DFT results

Q: What does rev-vdW-DF2 give for NbAl3(103) (I4/mmm, tetragonal) (outer planes as cut: Al/Al/Al/Nb at depths of 0.0/0.6/1.2/1.7 Å, axes: 3.8 × 3.8 × 8.6 Å) (remark: not checked against measurements)?
A: The surface energy (at mid-range chemical potentials) is 1.83 J m-2, the surface energy (Al-poor limit) is 2.05 J m-2 and the surface energy (Al-rich limit) is 1.62 J m-2.

Q: What does PBEsol on r2SCAN+rVV10 geometries give for an unsupported (001) nanosheet comprising 12 cationic layers of orthorhombic Pca21-Hf0.5Zr0.5O2 (polar axis: c, ordering: alternate Hf and Zr planes, cell area: 26 Å², adsorbed per face: 2 H2O/cell, positive-to-negative face transfer: 1 H⁺/cell) (remark: not checked against measurements)?
A: The surface energy (mean of both faces, relative to the crystal and free H2O at 0 K) is -0.29 J m-2, the energy measured from the monoclinic (P21/c) bulk and a reservoir of free H2O at 0 K is 16.1 meV per cation and the relative energy of the parent bulk polymorph, referenced to bulk monoclinic P21/c is 55.8 meV per cation.

Task: estimate the rev-vdW-DF2 result for the (101) surface of TiSi (Pnma) (outer planes as cut: Si/TiSi/Ti/Ti at depths of 0.0/0.4/1.4/1.8 Å, axes: 6.5 × 3.6 × 5.0 Å) (remark: not checked against measurements).
Answer: surface energy 2.57 J m-2

Q: What does one-shot HSE06 on r2SCAN+rVV10 orbitals and geometries give for a free-standing (11-20) film of 6 cation layers cut from α (corundum, R-3c) Al2O3 (indexed on a 4.8 × 4.8 × 13.0 Å cell, with 2 H2O taken up on each face per 36 Å² cell) (remark: the same calculation in r2SCAN+rVV10 missed its lab check)?
A: The surface energy (mean of both faces, relative to the crystal and free H2O at 0 K) is 0.48 J m-2 and the adsorption energy per H2O relative to the bare film (negative if favorable) is -1.825 eV.